fourth intermediate in the aqueous cleavage of the Si-N bond of SiF2-NH in the ring SiF2NH(SiH2NH) (a cluster model of silicon nitride) by H3PO4, 3 further explicit waters, etchant at 1 mol/L, associative path; at this point: adduct
functional: ωB97M-V/SMD//B3LYP-D4
Si-N Wiberg bond order (bond to the leaving group): 0.40
charge of the central Si in Knizia's intrinsic atomic orbital scheme: 1.88 e
IAO atomic charge on the departing N atom: -0.96 e

the first intermediate in the aqueous cleavage of the Si-N bond of SiF3-N(CH3)SiH3 (a cluster model of SiCN) by HF2⁻, 3 further explicit waters, etchant at 1 mol/L, associative path; at this point: adduct
functional: ωB97M-V/SMD//B3LYP-D4
Si-N Wiberg bond order (bond to the leaving group): 0.73
charge of the central Si in Knizia's intrinsic atomic orbital scheme: 1.99 e
IAO atomic charge on the departing N atom: -1.03 e

the first transition state in the aqueous cleavage of the Si-N bond of Si(NH2)3-NH2 (a cluster model of silicon nitride) by water, no further explicit waters, etchant at 1 mol/L, associative path; at this point: Si-O forms and H transfer
functional: ωB97M-V/SMD//B3LYP-D4
Si-N Wiberg bond order (bond to the leaving group): 0.50
charge of the central Si in Knizia's intrinsic atomic orbital scheme: 1.74 e
IAO atomic charge on the departing N atom: -0.80 e
Wiberg bond order (WBO) of the forming silicon–oxygen bond: 0.19

first transition state for cleavage of the Si-N bond in the silicon nitride cluster model Si(OH)₃-NH₂ by aqueous HF₂⁻, no further explicit waters, etchant at 1 mol/L, associative path; at this point: Si-F forms
functional: ωB97M-V/SMD//B3LYP-D4
Si-N Wiberg bond order (bond to the leaving group): 0.81
charge of the central Si in Knizia's intrinsic atomic orbital scheme: 1.87 e
IAO atomic charge on the departing N atom: -1.06 e
Wiberg bond order (WBO) of the forming silicon–fluorine bond: 0.19

fourth transition structure for aqueous-phase cleavage of Si-N in SiF₃-N(CH₃)SiH₃ by HF₂⁻ ion, as a cluster model of SiCN, 3 further explicit waters, etchant at 1 mol/L, associative path; at this point: Si-N breaks and H transfer
functional: ωB97M-V/SMD//B3LYP-D4
Si-N Wiberg bond order (bond to the leaving group): 0.04
charge of the central Si in Knizia's intrinsic atomic orbital scheme: 2.04 e
IAO atomic charge on the departing N atom: -0.85 e

third intermediate in the aqueous cleavage of the Si-N bond of Si(OSiH3)2(NH2)-NHSiH3 (a cluster model of silicon oxynitride) by HF with HCl, 3 further explicit waters, etchant at 1 mol/L, its parts already together, associative path; at this point: adduct
functional: ωB97M-V/SMD//B3LYP-D4
Si-N Wiberg bond order (bond to the leaving group): 0.46
charge of the central Si in Knizia's intrinsic atomic orbital scheme: 1.83 e
IAO atomic charge on the departing N atom: -0.92 e
Si-F Wiberg bond order (new bond): 0.50

earliest intermediate in the water-only aqueous cleavage of the Si-N linkage of the silicon nitride cluster model SiF₃-NHSi(OH)₃, 3 further explicit waters, in pure water, associative path; at this point: adduct
functional: ωB97M-V/SMD//B3LYP-D4
Si-N Wiberg bond order (bond to the leaving group): 0.76
charge of the central Si in Knizia's intrinsic atomic orbital scheme: 1.99 e
IAO atomic charge on the departing N atom: -1.22 e
Si-O Wiberg bond order (new bond): 0.56

the first intermediate in the aqueous cleavage of the Si-N bond of SiF3-N(SiH3)2 (a cluster model of silicon nitride) by acid hydrolysis with H3O⁺, 4 further explicit waters, etchant at 1 mol/L, associative path; at this point: adduct
functional: ωB97M-V/SMD//B3LYP-D4
Si-N Wiberg bond order (bond to the leaving group): 0.75
charge of the central Si in Knizia's intrinsic atomic orbital scheme: 1.98 e
IAO atomic charge on the departing N atom: -1.33 e
Si-O Wiberg bond order (new bond): 0.53